{"compound": "monoclinic In2Na2Se6Si", "space_group": "Cc", "method": "hybrid DFT (HSE06)", "theoretical minimum direct band gap [eV]": 2.68, "theoretical band gap with SOC [eV]": 2.61}
{"compound": "monoclinic Cd3Mg2O6Zn", "space_group": "C2/m", "system": "start: HSE06", "method": "G0W0@HSE06", "smallest direct quasiparticle gap from G0W0 on top of HSE06 [eV]": 3.31, "excess of the smallest direct quasiparticle bandgap over the fundamental one in one-shot GW from HSE06 [eV]": 0.32}
{"compound": "cubic GeNi31O32", "space_group": "Pm-3m", "method": "r2SCAN+U", "maximum magnetic moment on an individual atom [Bohr magnetons]": 1.66, "magnetic polarization J [T]": 0.04, "E(lowest non-FM order) − E(FM) [meV per magnetic atom]": -102}
{"compound": "rhombohedral N24Ta7Zr9", "space_group": "R-3", "method": "DFT (r2SCAN)", "G [GPa]": 112, "Young's modulus (Y) [GPa]": 293}
{"compound": "Ti2Os3Si", "space_group": "P63/mmc", "system": "interstitial H", "method": "DFT (r2SCAN)", "binding energy E_b of one inserted H atom [eV]": 0.22, "ΔV on adding one H atom [Å³]": 0.9, "net spin moment change of the simulation cell after inserting one hydrogen atom [Bohr magnetons]": 0.00}
{"compound": "Ag2O", "space_group": "Ibam", "method": "the study of doping limits (r2SCAN, against HSE06's band edges)", "n-type Fermi-level pinning position below the conduction band edge [eV]": -0.23}
{"compound": "monoclinic Co18Cu2Fe10Ga13NbNi4", "space_group": "Pm", "method": "DFT (r2SCAN)", "mass density [g/cm3]": 8.67, "energy relative to the most stable decomposition products [meV per atom]": 61, "atomization energy per atom [eV/atom]": 4.42, "total density of states (TDOS) at E_F [per eV per atom]": 0.25}
{"compound": "monoclinic HfO8PbTi2", "space_group": "C2/c", "method": "r2SCAN+rVV10", "theoretical minimum direct band gap [eV]": 2.57}
{"compound": "rhombohedral Ag6O8Te", "space_group": "R-3", "method": "DFT (r2SCAN)", "crystal elongation from the Wulff construction": 1, "flatness of the minimum-surface-energy crystal shape": 1.26, "dominant facet family's share of the equilibrium crystal shape (ECS) area [%]": 41, "mean specific surface energy of the Wulff polyhedron [J/m²]": 0.55, "formation energy of a 5 nm nanoparticle [eV/atom]": -0.317, "sphericity (Wulff construction)": 0.93}
{"compound": "trigonal F6Li2Sn(0001) surface", "space_group": "P-31m", "system": "against: Si", "method": "HSE06, as a correction to r2SCAN+rVV10", "HSE06 ionization potential [eV]": 11.66, "E_vac − E_C (HSE06) [eV]": 3.94}
{"compound": "ZnAl2O4 spinel", "space_group": "Fd-3m", "method": "hybrid DFT (HSE06)", "theoretical minimum direct band gap [eV]": 6.04}
{"compound": "CdBeTe2", "space_group": "P41212", "method": "hybrid DFT (HSE06)", "theoretical band gap E_g [eV]": 2.5}
{"compound": "triclinic Al8Ga8GdLiMg6O32", "space_group": "P1", "method": "DFT (r2SCAN)", "formation energy from the elements [eV/atom]": -2.8}
{"compound": "trigonal Ca10O26P6", "space_group": "P-3", "method": "hybrid DFT (HSE06)", "formation energy from the elements [eV/atom]": -3.0}
{"compound": "tetragonal Mg11S16VZn4", "space_group": "I4/mmm", "method": "DFT (r2SCAN)", "formation energy from the elements [eV/atom]": -1.4}
{"compound": "TaPd3", "space_group": "Pmmn", "method": "DFT (r2SCAN)", "mass density [g/cm3]": 13.65, "energy relative to the most stable decomposition products [meV per atom]": 10, "atomization energy per atom [eV/atom]": 5.54, "total density of states (TDOS) at E_F [per eV per atom]": 0.48}
{"compound": "KCdF3", "space_group": "Pnma", "system": "start: r²SCAN", "method": "G0W0@r2SCAN", "minimum over k of E_c(k) − E_v(k) in r2SCAN-based G0W0 [eV]": 7.93, "G₀W₀/r²SCAN gap difference E_g(direct) − E_g(fundamental) [eV]": 0.04}
{"compound": "triclinic Ga5HfN7Zn", "space_group": "P1", "method": "DFT (r2SCAN)", "mass density [g/cm3]": 6.85, "atomization energy per atom [eV/atom]": 4.70}
{"compound": "chalcopyrite-ordered As2GaIn", "method": "DFT (r2SCAN)", "volume per atom [Å³/atom]": 25}
{"compound": "LaCu2O4", "space_group": "C2/c", "method": "r2SCAN+U+rVV10", "formation energy from the elements [eV/atom]": -1.9}
{"compound": "Ag3SbS4", "space_group": "Pmn21", "system": "(010) surface", "method": "DFT (r2SCAN)", "E_surf [J/m²]": 0.2}
{"compound": "Pt2RhO6", "space_group": "P42/mnm", "method": "DFT (r2SCAN)", "total magnetic moment per atom [μB/atom]": 0.0}
{"compound": "monoclinic CdGaLiMgO4", "space_group": "Pc", "method": "G0W0@r2SCAN, before the exciton", "one-shot GW bandgap before subtracting the exciton binding energy [eV]": 4.57}
{"compound": "tetragonal Hg4MgS5", "space_group": "I-4m2", "method": "hybrid DFT (HSE06)", "theoretical minimum direct band gap [eV]": 0.96}
{"compound": "orthorhombic GaO5SiV", "space_group": "Pnma", "method": "DFT (r2SCAN)", "total magnetic moment per atom [μB/atom]": 0.0}
{"compound": "tetragonal BBi2Mn4", "space_group": "I4/m", "method": "DFT (r2SCAN)", "remark": "the magnetic order is undecided", "maximum magnetic moment on an individual atom [Bohr magnetons]": 3.60, "magnetic polarization J [T]": 0.00, "abs((N_↑ − N_↓)/(N_↑ + N_↓)) at E_F [%]": 0.00, "E(lowest non-FM order) − E(FM) [meV per magnetic atom]": -2}
{"compound": "monoclinic BBaFO4Si", "space_group": "P2_1/c", "method": "hybrid DFT (HSE06)", "theoretical band gap E_g [eV]": 7.2}
{"compound": "Sc2PtGe6", "space_group": "Cmmm", "system": "(130) surface", "method": "DFT (r2SCAN)", "work function φ [eV]": 4.7}
{"compound": "K6MgSi8", "space_group": "Pa-3", "method": "hybrid DFT (HSE06)", "formation energy from the elements [eV/atom]": 0.0}
{"compound": "triclinic Ag8CdGa6Mg16PbS32", "space_group": "P1", "method": "r2SCANh", "theoretical band gap with SOC [eV]": 2.61, "mass density [g/cm3]": 3.44, "energy relative to the most stable decomposition products [meV per atom]": 54}
{"compound": "triclinic Ca2HfO10PbSi2", "space_group": "P-1", "method": "DFT (r2SCAN)", "formation energy from the elements [eV/atom]": -2.9}
{"compound": "rhombohedral InN2Sc", "space_group": "R-3m", "method": "DFT (r2SCAN)", "volume per atom [Å³/atom]": 12}